Calculated properties

compound  symmetry  method  remark  K0 [GPa]  experiment
Fe2Mn2Al  R-3m  PBEsol  -  218  -
Mg6CdZnSe8  P4/mmm  MACE-MPA-0 (machine-learned potential)  -  64  -
W2MoPt  P4/mmm  r2SCAN  -  306  -
monoclinic Ca₄Co₄BCSi₂  C2/m  PET-OMat-S (machine-learned potential)  -  83  -
trigonal Te  P3₁21  PET-OMAD-S (machine-learned potential)  -  33  bulk modulus = 23 GPa (298 K, isothermal)
Cd2V2O7  C2/m  r2SCAN  -  96  -
Co2RhNi3Sc6  Immm  SevenNet-l3i5 (machine-learned potential)  -  122  -
rhombohedral titanium iron boride (Ti₂FeB₆)  R-3m  PET-OMat-S (machine-learned potential)  -  240  -
FeWB4  Immm  PET-OMat-S (machine-learned potential)  -  279  -
CdAgPO4  I-4  MACE-MPA-0 (machine-learned potential)  -  52  -
NiHgF6  R-3  PBEsol  -  30  -
orthorhombic Al₂Ga₂Sb₃P  Cmm2  PET-OMat-S (machine-learned potential)  -  52  -
Cs2Na2MgZnO4  C2  PBEsol  -  54  -
cubic hafnium zirconium carbide (HfZr₃C)  Pm-3m  PET-OMAD-S (machine-learned potential)  -  125  -
Fe4Pd5  I4/mmm  EAM (force field)  doubtful: the cell is unstable against strain in DFT  180  -
cubic Mg-Sc-Ag compound Mg₂ScAg  F-43m  PBEsol  -  62  -
SrRuIrO6  P312  r2SCAN  doubtful  103  -
Ti2WB6  R-3m  HSE06  -  304  -
rhombohedral V₂GeO  R3m  MACE-MPA-0 (machine-learned potential)  doubtful: it relaxed to a cell whose proportions differ from the given one's by over 8%  132  -
orthorhombic Mn-Ni compound Mn₃Ni₂  Immm  PBEsol  -  255  -
tetragonal Fe-Pb compound FePb₂  I4/mcm  HSE06  doubtful  52  -
orthorhombic Ta-Co-Ru compound Ta₂Co₃Ru₃  Fmmm  PBEsol  -  287  -
La2PdPtIn2Ga4  C222  PBEsol  -  96  -
CdB2ZrS3O3  P1  MACE-MPA-0 (machine-learned potential)  -  34  -